DFT results

crystal; case; theory; remark; result
surface step AlH2(CH3)* → AlH2* + CH3* on aluminum/copper-terminated θ-CuAl2(101); -; harmonic transition-state theory on optB88-vdW//rev-vdW-DF2; the same calculation in rev-vdW-DF2 missed its lab check on barriers; "log10 of the rate constant of the forward reaction in s⁻¹ at 200 °C 6.6; log10 of the rate constant of the forward reaction in s⁻¹ at 300 °C 7.6; log10 of the rate constant of the forward reaction in s⁻¹ at 400 °C 8.4; log10 of the backward rate constant in site⁻¹ s⁻¹ at 300 °C and unit coverages 9.2; log10 of the probability of reaction per surface impingement from the gas at 300 °C 0.0"
CH3OH* dissociation to CH3O* + H* on PF3/Ir(111) with 2.9 PF3 species/nm²; lateral cell area: 1.03 nm²; harmonic transition-state theory on RPBE//rev-vdW-DF2; -; "log10 of the rate constant of the forward reaction in s⁻¹ at 200 °C 2.6; log10 of the rate constant of the forward reaction in s⁻¹ at 300 °C 4.3; log10 of the rate constant of the forward reaction in s⁻¹ at 400 °C 5.5; log10 of the backward rate constant in site⁻¹ s⁻¹ at 300 °C and unit coverages 7.3"
elementary step AlH(CH3)2* → Al(CH3)2* + H* on RhAl(110) (Al/Rh termination, CH2CHCH2 precoverage 3.0 nm⁻²); lateral cell area: 1.01 nm²; harmonic transition-state theory on RPBE//rev-vdW-DF2; -; "log10 of the rate constant of the forward reaction in s⁻¹ at 200 °C 11.9; log10 of the rate constant of the forward reaction in s⁻¹ at 300 °C 12.1; log10 of the rate constant of the forward reaction in s⁻¹ at 400 °C 12.2; log10 of the backward rate constant in site⁻¹ s⁻¹ at 300 °C and unit coverages 10.1; common logarithm of the reaction probability per surface collision from the gas phase at 300 °C, layer blocking not included 0.0"
cleavage of chlorine from surface-bound Al(C2H5)Cl, with Al(C2H5) and Cl both staying adsorbed, on NiAl(100) terminated by aluminum; -; harmonic transition-state theory on r2SCAN+rVV10//rev-vdW-DF2; the same calculation in rev-vdW-DF2 missed its lab check on barriers; "log10 of the rate constant of the forward reaction in s⁻¹ at 200 °C 10.9; log10 of the rate constant of the forward reaction in s⁻¹ at 300 °C 11.2; log10 of the rate constant of the forward reaction in s⁻¹ at 400 °C 11.4; log10 of the backward rate constant in site⁻¹ s⁻¹ at 300 °C and unit coverages 6.0"
Ni(PF3)4* ⟶ Ni(PF3)3* + PF3* on Ni/Si-terminated NiSi(111) with a prior PF3 areal density of 1.9 per nm²; lateral cell area: 1.54 nm²; harmonic transition-state theory on r2SCAN+rVV10//rev-vdW-DF2; "the same calculation in rev-vdW-DF2 missed its lab check on clean surfaces' barriers; may be too fast, as any rise to the separated fragments isn't counted"; "log10 of the rate constant of the forward reaction in s⁻¹ at 200 °C 1.0; log10 of the rate constant of the forward reaction in s⁻¹ at 300 °C 2.8; log10 of the rate constant of the forward reaction in s⁻¹ at 400 °C 4.1; common logarithm of the reaction probability per surface collision from the gas phase at 300 °C, layer blocking not included -7.5"
the reaction Ru(PhEt)(chd)* → Ru(chd)* + PhEt* on Ru(10-15) precovered with 5.9 O per nm²; 1.69 nm² cell, PhEt: ethylbenzene, chd: 1,3-cyclohexadiene; harmonic transition-state theory on r2SCAN+rVV10//rev-vdW-DF2; "the same calculation in rev-vdW-DF2 missed its lab check on clean surfaces' barriers; a bond is so stretched that an adsorbate may be little more than its pieces; the layer rearranges into a higher form than its reference, and a lower one may exist; the search may have missed a lower arrangement of the layer; may be too fast, as any rise to the separated fragments isn't counted"; "log10 of the rate constant of the forward reaction in s⁻¹ at 200 °C 12.3; log10 of the rate constant of the forward reaction in s⁻¹ at 300 °C 12.5; log10 of the rate constant of the forward reaction in s⁻¹ at 400 °C 12.7"
adsorbed-state conversion of Hf(NH2)Cl into Hf(HCl)(NH) on (100)-oriented HfN with hafnium/nitrogen surface termination; -; harmonic transition-state theory on RPBE//rev-vdW-DF2; -; "log10 of the rate constant of the forward reaction in s⁻¹ at 200 °C -20.6; log10 of the rate constant of the forward reaction in s⁻¹ at 300 °C -14.4; log10 of the rate constant of the forward reaction in s⁻¹ at 400 °C -10.1; log10 of the reverse rate constant in s⁻¹ at 300 °C 11.8"
the reaction Al(CH3CH(CH2)CH3)Cl* → Al(CH3CH(CH2)CH3)* + Cl* on Al-terminated D023-ZrAl3(110); -; harmonic transition-state theory on r2SCAN+rVV10//rev-vdW-DF2; the same calculation in rev-vdW-DF2 missed its lab check on barriers; "log10 of the rate constant of the forward reaction in s⁻¹ at 200 °C 10.9; log10 of the rate constant of the forward reaction in s⁻¹ at 300 °C 11.2; log10 of the rate constant of the forward reaction in s⁻¹ at 400 °C 11.4; log10 of the backward rate constant in site⁻¹ s⁻¹ at 300 °C and unit coverages 11.6"
RhCl(PF3)2(ads) → RhCl(PF3)(ads) + PF3(ads) on Cl-covered Rh(211), initial Cl coverage 5.6 atoms nm⁻²; lateral cell area: 1.78 nm²; harmonic transition-state theory on optB88-vdW//rev-vdW-DF2; "the same calculation in rev-vdW-DF2 missed its lab check on clean surfaces' barriers; a bond is so stretched that an adsorbate may be little more than its pieces; an adsorbed state may be short-lived; it may split as it lands; may be too fast, as any rise to the separated fragments isn't counted"; "log10 of the rate constant of the forward reaction in s⁻¹ at 200 °C 11.6; log10 of the rate constant of the forward reaction in s⁻¹ at 300 °C 11.7; log10 of the rate constant of the forward reaction in s⁻¹ at 400 °C 11.8"
Cu(P(CH3)3)* → Cu* + P(CH3)3* at the Al/Cu-terminated η2-CuAl(001) surface, with axes labelled so that b < c < a; -; harmonic transition-state theory on rev-vdW-DF2; this method missed its lab check on barriers; "log10 of the rate constant of the forward reaction in s⁻¹ at 200 °C 3.8; log10 of the rate constant of the forward reaction in s⁻¹ at 300 °C 5.4; log10 of the rate constant of the forward reaction in s⁻¹ at 400 °C 6.4; log10 of the backward rate constant in site⁻¹ s⁻¹ at 300 °C and unit coverages 8.2"
the reaction SiI2OH* → SiI2* + OH* on Si-terminated hexagonal MoSi2(10-11); -; harmonic transition-state theory on rev-vdW-DF2; this method missed its lab check on barriers; "log10 of the rate constant of the forward reaction in s⁻¹ at 200 °C 11.7; log10 of the rate constant of the forward reaction in s⁻¹ at 300 °C 12.0; log10 of the rate constant of the forward reaction in s⁻¹ at 400 °C 12.1"
reaction AlH(iPr-amd)* → Al(iPr-amd)* + H* on Co(0001); iPr-amd: N,N'-diisopropylacetamidinate; harmonic transition-state theory on RPBE//rev-vdW-DF2; -; "log10 of the rate constant of the forward reaction in s⁻¹ at 200 °C 8.7; log10 of the rate constant of the forward reaction in s⁻¹ at 300 °C 9.4; log10 of the rate constant of the forward reaction in s⁻¹ at 400 °C 9.9"
CNH2(a) → NH2(a) + C(a), CoSi2(110), Co/Si termination; -; harmonic transition-state theory on r2SCAN+rVV10//rev-vdW-DF2; the same calculation in rev-vdW-DF2 missed its lab check on barriers; "log10 of the rate constant of the forward reaction in s⁻¹ at 200 °C -1.5; log10 of the rate constant of the forward reaction in s⁻¹ at 300 °C 0.9; log10 of the rate constant of the forward reaction in s⁻¹ at 400 °C 2.7; log10 of the backward rate constant in site⁻¹ s⁻¹ at 300 °C and unit coverages -3.9"
the reaction Ni(CH2CHCH2)2* → Ni(CH2CHCH2)(CH2CCH2)* + H* on Si-terminated NiSi2(111) precovered with 7.8 H per nm²; 1.15 nm² cell; harmonic transition-state theory on optB88-vdW//rev-vdW-DF2; "the same calculation in rev-vdW-DF2 missed its lab check on clean surfaces' barriers; the layer rearranges into a higher form than its reference, and a lower one may exist; the barrier may be too low, as DFT didn't follow the whole path; may be too fast, as any rise to the separated fragments isn't counted"; "log10 of the rate constant of the forward reaction in s⁻¹ at 200 °C -0.8; log10 of the rate constant of the forward reaction in s⁻¹ at 300 °C 1.8; log10 of the rate constant of the forward reaction in s⁻¹ at 400 °C 3.6; common logarithm of the reaction probability per surface collision from the gas phase at 300 °C, layer blocking not included -3.9"
formation of AlH(CH3)* and CH3* from AlH(CH3)2* on the Al-terminated (110) face of Al3Ti precoated with aluminum at 17.1 at./nm²; lateral cell area: 1.4 nm²; harmonic transition-state theory on optB88-vdW//rev-vdW-DF2; "the same calculation in rev-vdW-DF2 missed its lab check on clean surfaces' barriers; the barrier may be too high, as the path starts above the reactants' lowest state"; "log10 of the rate constant of the forward reaction in s⁻¹ at 200 °C 7.3; log10 of the rate constant of the forward reaction in s⁻¹ at 300 °C 8.1; log10 of the rate constant of the forward reaction in s⁻¹ at 400 °C 8.7; log10 of the backward rate constant in site⁻¹ s⁻¹ at 300 °C and unit coverages 9.8; log10 of the probability of reaction per surface impingement from the gas at 300 °C 0.0"
H2O2* dissociation to OOH* + H* on N(CH3)2/Mo(110) with 4.5 N(CH3)2 species/nm²; lateral cell area: 1.12 nm²; harmonic transition-state theory on rev-vdW-DF2; "this method missed its lab check on clean surfaces' barriers; the path may rise further; only an estimate, as no saddle converged; further bonds break past the saddle"; "log10 of the rate constant of the forward reaction in s⁻¹ at 200 °C 11.4; log10 of the rate constant of the forward reaction in s⁻¹ at 300 °C 11.5; log10 of the rate constant of the forward reaction in s⁻¹ at 400 °C 11.6; log10 of the backward rate constant in site⁻¹ s⁻¹ at 300 °C and unit coverages 9.4; common logarithm of the reaction probability per surface collision from the gas phase at 300 °C, layer blocking not included -1.2"